{"formula": "amorphous In-Ga-Zn oxide (In:Ga:Zn = 3:2:1)", "case": "In atom (bonded to 6 O; 3.74 Å from the defect) at an O vacancy holding two H (charge 0; as two H on metals; the missing O was bonded to 2 In, 1 Ga and 1 Zn; nearest metals Zn at 1.9 Å, Ga at 2.1 Å, In at 2.5 Å, In at 3.1 Å and In at 3.6 Å)", "xc": "DFT-r2SCAN", "remark": "such values missed their lab check, which had only other elements; a learned potential made the glass", "quadrupole coupling C_Q of ¹¹⁵In [MHz]": 131, "field-gradient asymmetry η": 0.78}
{"formula": "gaseous SiH(NMe2)3", "case": "name: tris(dimethylamino)silane (3DMAS)", "xc": "ωB97M-V//ωB97X-D3(BJ)", "N 2p share of the orbital emptied by vertical ionization [%]": 76, "H 1s share of the orbital emptied by vertical ionization [%]": 18, "root-mean-square radius of the orbital emptied by vertical ionization [Å]": 2.2}
{"formula": "V2O5 cluster model VO(OH)2-OVO(OH)2 in the intermediate state of its V–O bond-breaking reaction with HF in water", "case": "3 further explicit waters, etchant at 1 mol/L, a path on which the metal first binds the new group; at this point: with the bond whole and a new group other than water on the metal", "xc": "B3LYP-D4/C-PCM", "V-O distance (bond to the leaving group) [Å]": 1.818, "V-F distance (new bond) [Å]": 1.791, "angle between the new bond and the bond to the leaving group [degrees]": 110}
{"formula": "gaseous Ga(CH3)3", "xc": "r²SCAN+rVV10", "dimerisation energy (per dimer, negative if bound) [eV]": -0.46}
{"formula": "interstitial O in amorphous InGaZnO4 of low density (5.24 g/cm³)", "case": "at a site where it rests at charge 0 as a peroxide ion, with O bonded to In at 2.18 Å, In at 2.21 Å, and O bonded to Ga at 1.96 Å, In at 2.22 Å", "xc": "DFT-HSE06", "remark": "a learned potential made the glass; not checked against measurements, and a related check on crystals missed; one site in one model", "transition level above valence band (0/-2) [eV]": 1.21}
{"formula": "TaC", "sg": "Fm-3m", "case": "interstitial F, most stable site, F takes a site of C and pushes that atom out, F next to 6 Ta and 4 C, host C displaced off the lattice sites", "xc": "DFT-r2SCAN", "Bader charge of F [e]": -0.88, "Bader volume of F [Å³]": 9.2}
{"formula": "a-Si3N4 with 4.3 NH2/nm² and 4.3 NH/nm²", "case": "reaction pyrrole → NC4H4* + H* (by N-H scission, opening one of the surface's Si-N bonds), 1.16 nm² surface unit cell", "xc": "optB88-vdW//r²SCAN+rVV10", "remark": "not checked against measurements; its edge-sharing tetrahedra may be unusually reactive; one patch of a glass that a learned potential made; the slab has a lower form", "reaction energy (from the separated reactants to the adsorbed products, with the surface annealed) [eV]": -0.73}
{"formula": "amorphous In-Ga-Zn oxide (In:Ga:Zn = 2:1:3)", "case": "12 O atoms (those within 4 Å of the defect) at interstitial H (charge -1; as H on metal; nearest metals Ga at 1.6 Å, Ga at 2.0 Å, Zn at 2.6 Å, Zn at 3.1 Å and In at 3.3 Å)", "xc": "DFT-r2SCAN", "remark": "not checked against measurements; a learned potential made the glass; usually not the lowest form at this charge; without the cell's charged background, about 0.2 eV higher per unit of positive charge", "mean initial-state O 1s binding-energy shift (relative to the same atoms without the defect) [eV]": -0.06}
{"formula": "gas-phase reaction Ta(NtBu)(NEtMe)3 + H2O → Ta(NtBu)(NEtMe)2(OH) + HNEtMe", "xc": "r²SCAN-D4//PBE0-D3(BJ)", "remark": "not checked against measurements", "reaction enthalpy at 298 K [kJ/mol]": -52.6}
{"formula": "the reaction CH3C(C)CH3* → CH3C(C)CH2* + H* on Si-terminated Mo5Si3(110)", "xc": "optB88-vdW//rev-vdW-DF2", "remark": "the same calculation in rev-vdW-DF2 missed its lab check", "activation barrier from the adsorbed reactant [eV]": 1.05}
{"formula": "Si DB (Si_3 back-bonded) near SiO2/Si0.75Ge0.25(001), with Si0.75Ge0.25 strained to Si", "case": "0.8 Å into the Si0.75Ge0.25 from interface 2, total charge +1, reaction: Si-H + H on an anion → bare Si + H2", "xc": "HSE06 + transition-state theory with a kT/h prefactor", "remark": "one path at one site in one model; the H2 is bound to the site; the reactants have a lower arrangement; this method missed its lab check", "log10 of the zero-point-corrected forward rate per second (at 125 °C)": 11.0, "log10 of the zero-point-corrected forward rate per second (at 400 °C)": 12.0}
{"formula": "SiHF3 adsorbed on Si-terminated NiSi2(111)", "xc": "r²SCAN+rVV10//rev-vdW-DF2", "remark": "the same calculation in rev-vdW-DF2 missed its lab check on binding energies", "harmonic free energy of adsorption at 10 Pa (200 °C) [eV]": 0.87, "harmonic free energy of adsorption at 10 Pa (300 °C) [eV]": 1.08, "harmonic free energy of adsorption at 10 Pa (400 °C) [eV]": 1.29}